Computed values

| compound | system | method | remark | result |
|---|---|---|---|---|
| Si(100)-2×1 with the dangling bond of every dimer atom saturated by one Br | etch step (*Si)2(*SiBr)SiBr + H2O(g) + H2O(g) → (*Si)2(*SiBr)Si(OH) + HBr(g) + H2O(g) (H2O replacing Br, with a second H2O as the proton's relay), 1.18 nm² supercell | rev-vdW-DF2//r2SCAN+rVV10 | r2SCAN+rVV10 missed its lab check on barriers | forward barrier from the adsorbed state 0.58 eV; relative TS energy (separated reactants = 0) 0.01 eV; backward activation energy E_a,b (adsorbed products as reference) 0.59 eV; maximum energy increase from any state to any later state along the reaction path, counting desorption 0.75 eV |
| GaSb(110) surface without adsorbates | reaction H2S(g) → SH* + H* (dissociative adsorption; SH goes to the Ga atom and H to the Sb atom) at two bonded surface atoms (bare Ga and bare Sb), surface cell area 1.58 nm² | r2SCAN+rVV10 | this method missed its lab check on barriers | E_a (relative to the adsorbed state) 1.05 eV; saddle-point energy relative to the separated reactants 0.28 eV; ΔE‡_rev 1.05 eV |
| bare Pt(111) facet | reaction MoOCl4 → MoOCl3* + Cl* (dissociative adsorption), surface cell area 1.07 nm² | r2SCAN+rVV10 | this method missed its lab check on barriers; a barrierless path may exist; a higher saddle may lie on the way; its electronic state is in doubt; the path was followed in a higher electronic state; the saddle covers only a later part of the step | activation energy from the start of the reaction path 0.14 eV; saddle-point energy relative to the separated reactants -2.63 eV; overall reaction barrier, maximum energy rise from any state to a subsequent state 0.14 eV |
| hydroxylated monoclinic-phase HfO2(-111) at 2.3 terminal plus 2.3 bridging OH per nm² | reaction O-InMe2* + H2O → O-InMe(OH)* + CH4 (co-reactant's ligand exchange; following O-H* + InMe3 → O-InMe2* + CH4; the grafted In is bonded to one O and one OH of the surface), 1.31 nm² surface cell | rev-vdW-DF2//r2SCAN+rVV10 | r2SCAN+rVV10 missed its lab check on barriers; a higher saddle may lie on the way; a lower path may exist; the barrier may be largely the molecule's release from another site | forward barrier from the adsorbed state 1.18 eV; relative energy of the TS (separated reactants = 0) -0.08 eV; reverse energy barrier from the product state before desorption 1.68 eV |
| Ge(111), with one H on each top Ge atom | etch step (*Ge)GeCl3 + H(g) → *Ge• + GeHCl3(g) (H• breaking the last Ge-Ge back bond), 1.25 nm² cell | HSE06-D3(BJ)//r2SCAN+rVV10 with a ωB97M-V cluster correction | r2SCAN+rVV10 missed its lab check on barriers; its electronic state is in doubt; semilocal DFT tends to lower or remove radicals' barriers | activation energy E_a, referenced to the adsorbed state 0.53 eV; transition-state energy vs. reactants at infinite separation 0.57 eV |
| chlorine-treated α-Al2O3(0001) carrying 5.1 terminal Cl/nm² and 5.1 bridging OH/nm² | reaction O-H* + ZrCp(NMe2)3 → O-Zr(C5H5)(NMe2)2* + HNMe2 (first ligand exchange), surface cell area 1.37 nm² | rev-vdW-DF2//r2SCAN+rVV10 | r2SCAN+rVV10 missed its lab check on barriers; a higher saddle may lie on the way; a lower path may exist; the saddle covers only a later part of the step | transition-state energy relative to an intermediate 4.41 eV; saddle-point energy relative to the separated reactants 1.85 eV |
| non-crystalline AlOF | ligand transfer F* + BBr3 → Br* + BFBr2, which hands Br to a top Al atom (originally bonded to 4 F and 2 O), surface unit cell of 1.39 nm² | ωB97M-V//r2SCAN+rVV10 | r2SCAN+rVV10 missed its lab check on barriers; a lower path may exist; one site of one small amorphous model; the saddle may be that of another motion; the starting site has a lower form | activation energy E_a, referenced to the adsorbed state 0.89 eV; transition-state energy vs. reactants at infinite separation 0.19 eV; transition-state energy relative to the adsorbed products 0.28 eV |
| unpassivated β-Ga2O3(010) | reaction TiCl4 → TiCl3* + Cl* (dissociative adsorption), surface cell area 1.37 nm² | rev-vdW-DF2//r2SCAN+rVV10 | r2SCAN+rVV10 missed its lab check on barriers; a higher saddle may lie on the way; a lower path may exist; other bonds change too; the saddle covers only a later part of the step | activation energy from the start of the reaction path 0.03 eV; saddle-point energy relative to the separated reactants -2.88 eV |
| LiF (100) | ligand transfer F* + HI → I* + HF, which hands I to a top Li atom (originally bonded to 5 F), surface unit cell of 1.18 nm² | rev-vdW-DF2//r2SCAN+rVV10 | r2SCAN+rVV10 missed its lab check on barriers; no saddle was found; the ligand ends on another atom | activation energy E_a, referenced to the adsorbed state 0.78 eV |
| α-cristobalite SiO2(101) with a single-silanol density of 4.9 nm⁻² | reaction O-Ga(NMe2)2* + NH3 → O-Ga(NH2)(NMe2)* + HNMe2 (co-reactant's ligand exchange; following O-H* + Ga(NMe2)3 → O-Ga(NMe2)2* + HNMe2; the grafted Ga is bonded to one O and one OH of the surface), 1.63 nm² surface cell | HSE06-D3(BJ)//r2SCAN+rVV10 | r2SCAN+rVV10 missed its lab check on barriers; a barrierless path may exist; a higher saddle may lie on the way; the saddle covers only a later part of the step | forward barrier from the adsorbed state 0.15 eV; relative energy of the TS (separated reactants = 0) -0.73 eV |
| Si0.5Ge0.5(100) 2×1 with a single H bonded to each dimer atom | etch step H2O2(g) → H2O (near the surface, with no covalent bond to it) + O (on the site's own Ge and its neighbour Si), with the surface's Ge-Si (the named bond) parted (the first reaction of H2O2 near the Ge-Si dimer bond of (*Si)2(*SiH)GeH), near the site: one Si atom starts bonded to H at 1.49, Ge at 2.38, Ge at 2.39, Ge at 2.44 Å, 1.22 nm² cell | HSE06-D3(BJ)//r2SCAN+rVV10 | r2SCAN+rVV10 missed its lab check on barriers; another bond may react more easily; one random arrangement of the alloy | activation energy E_a, referenced to the adsorbed state 1.06 eV; transition-state energy vs. reactants at infinite separation 0.84 eV; activation barrier in the reverse direction 5.42 eV; overall activation energy, taken as the largest climb from any state to a later one 1.06 eV |
| unpassivated InAs(110) surface | reaction H2S → SH* + H* (dissociative adsorption), surface cell area 1.57 nm² | rev-vdW-DF2//r2SCAN+rVV10 | r2SCAN+rVV10 missed its lab check on barriers | E_a (relative to the adsorbed state) 0.77 eV; saddle-point energy relative to the separated reactants 0.08 eV; reverse barrier height with respect to an intermediate 0.15 eV |
| hydrogen-terminated GaN(000-1) surface | reaction GaCl(g) + H* → GaHCl* (insertion in a surface bond) at a surface N atom, 3/4 ML H, 1.05 nm² supercell | r2SCAN+rVV10 | not checked against measurements | E_a (relative to the adsorbed state) 1.77 eV; saddle-point energy relative to the separated reactants 0.21 eV; ΔE‡_rev 1.25 eV |
| amorphous GeSe | reaction Ge-Se + NH3 → Ge-NH2 + H-Se of one molecule with one Ge-Se bond, at one 2.4 Å bond picked as typical, with the attacked Ge bonded to 4 Se, and the leaving Se to 2 Ge at an angle of 98° to the bond | r2SCAN+rVV10 | barely checked against measurements; a learned potential made the glass; other bonds change too; probably about 0.2 eV too low, to judge by coupled cluster on molecules; includes the molecule's move from another atom, where it may react more easily; a higher saddle may lie on the way | activation energy relative to the molecule's lowest-energy state next to the bond 1.44 eV |
| otherwise unpassivated InSb(110) surface | reaction AsH3(g) + CH3* → AsH2* + CH4(g) (exchange with a surface group; the molecule's H atom bonds to the surface group's C atom, and the rest of the molecule stays on the surface) at a surface In atom, co-adsorbed H on an adjacent Sb, slab supercell with 1.80 nm² surface area per side | HSE06-D3(BJ)//r2SCAN+rVV10 | not checked against measurements | E_a (relative to the adsorbed state) 1.02 eV; saddle-point energy relative to the separated reactants 0.27 eV; energy barrier of the reverse surface reaction, from adsorbed products 1.57 eV |
| Ta(110) with 0.8 F per nm² on its terrace | etch step *TaF4 + *F → TaF5(g) (the Ta is an adatom, and takes F from the terrace), 1.23 nm² cell | rev-vdW-DF2//r2SCAN+rVV10 | not checked against measurements; a higher saddle may lie on the way; other bonds change too | activation barrier 1.17 eV; transition-state energy relative to the adsorbed products 0.84 eV; highest overall barrier between any state and a later state, with the desorption step counted 2.85 eV |
| bare Cu(111) facet | reaction MoF6 → MoF5* + F* (dissociative adsorption), surface cell area 0.88 nm² | rev-vdW-DF2//r2SCAN+rVV10 | r2SCAN+rVV10 missed its lab check on barriers; a higher saddle may lie on the way; its electronic state is in doubt; the path was followed in a higher electronic state | E_a (relative to the adsorbed state) 1.16 eV; saddle-point energy relative to the separated reactants 0.35 eV; ΔE‡_rev 0.09 eV |
| clean (11-20)-oriented AlN surface | reaction N2H4(g) → N2H3* + H* (dissociative adsorption; N2H3 goes to the Al atom and H to the N atom) at two bonded surface atoms (bare Al and bare N), 1.07 nm² surface cell | RPBE//r2SCAN+rVV10 | r2SCAN+rVV10 missed its lab check on barriers | forward barrier from the adsorbed state 1.49 eV; relative energy of the TS (separated reactants = 0) -0.04 eV; barrier ΔE‡ to the back reaction 1.13 eV |
| hydroxylated rutile SnO2(110), with 4.7 terminal OH and 4.7 bridging OH per nm² | reaction O-H* + AlMe3 → O-AlMe2* + CH4 (first ligand exchange), 1.29 nm² cell | RPBE//r2SCAN+rVV10 | r2SCAN+rVV10 missed its lab check on barriers; other bonds change too; sensitive to the slab's thickness | E_a (relative to the adsorbed state) 0.12 eV; saddle-point energy relative to the separated reactants 0.15 eV; energy barrier of the reverse surface reaction, from adsorbed products 2.07 eV; energetic span δE, max(E_j − E_i) with state j after state i, desorption included 0.15 eV |
| (2×1) phase of H-covered Ge(001) | reaction SiHCl3(g) + H* → SiHCl2* + HCl(g) (exchange with a surface group; the molecule's Si atom gives one of its own H atoms to the leaving group, and takes the surface's) at a surface Sn atom next to Ge, surface cell area 2.56 nm² | ωB97M-V//r2SCAN+rVV10 | not checked against measurements | transition-state energy relative to an intermediate 1.95 eV; saddle-point energy relative to the separated reactants 1.57 eV; energy barrier of the reverse surface reaction, from adsorbed products 1.35 eV; energetic span δE, max(E_j − E_i) with state j after state i, desorption included 1.96 eV |
| H/3C-SiC(001)-2×1 | reaction SiH3(g) + H* → SiH4(g) (abstraction by a radical) at a surface Si atom, surface cell area 1.52 nm² | r2SCAN+rVV10 | this method missed its lab check on barriers; a barrierless path may exist | E_a (relative to the adsorbed state) 0.19 eV; saddle-point energy relative to the separated reactants -0.05 eV; energy barrier of the reverse surface reaction, from adsorbed products 0.33 eV; energetic span δE, max(E_j − E_i) with state j after state i, desorption included 0.19 eV |
| InN(11-20) surface without adsorbates | reaction GeH4(g) → GeH3* + H* (dissociative adsorption; GeH3 goes to the N atom and H to the In atom) at two bonded surface atoms (bare In and bare N), surface cell area 1.40 nm² | ωB97M-V//r2SCAN+rVV10 | r2SCAN+rVV10 missed its lab check on barriers | E_a (relative to the adsorbed state) 0.70 eV; saddle-point energy relative to the separated reactants 0.16 eV; ΔE‡_rev 1.87 eV; overall reaction barrier, maximum energy rise from any state to a subsequent state 0.70 eV |
| bare β-Si3N4(0001) | etch step NF3(g) → 3 F (each on 1 Si) + N (on 1 N), with the surface's Si-N parted, and Si-N and Si-N formed (NF3 breaking its N-F bond), 1.50 nm² cell | r2SCAN+rVV10 | not checked against measurements; no saddle was found; the barrier from the intact adsorbed state is unknown; the surface is metastable, as it has a lower form | activation energy relative to the start of the reaction path 0.00 eV |
| bare rutile TiO2(110) | reaction H2 → H* + H* (dissociative adsorption), 1.15 nm² cell | rev-vdW-DF2//r2SCAN+rVV10 | r2SCAN+rVV10 missed its lab check on barriers; sensitive to the slab's thickness | E_a (relative to the adsorbed state) 0.83 eV; saddle-point energy relative to the separated reactants 0.68 eV; overall reaction barrier, maximum energy rise from any state to a subsequent state 0.83 eV |